crystal & symmetry & method & remark & Pugh's ratio B/G & longitudinal wave velocity [km s⁻¹] & transverse speed of sound [km s⁻¹] & mean sound speed [km s⁻¹] & Debye temperature [K] & κ_L,min [W m⁻¹ K⁻¹] \\
\hline
GaCr4Te8 & F-43m & r2SCAN+rVV10 & metallic, and in good metals electrons carry most of the heat & 2.68 & 3.24 & 1.62 & 1.81 & 180 & 0.40 \\
G-phase Ti6Co16Si7 & - & r2SCAN & metallic, and in good metals electrons carry most of the heat & 1.64 & 7.22 & 4.19 & 4.65 & 610 & 1.7 \\
TiPd4Pt & Cmmm & r2SCAN & metallic, and in good metals electrons carry most of the heat & 2.55 & 4.95 & 2.51 & 2.81 & 340 & 0.92 \\
SrMg5P4 & P-3m1, #164 & r2SCAN & - & 1.77 & 6.47 & 3.67 & 4.08 & 438 & 1.0 \\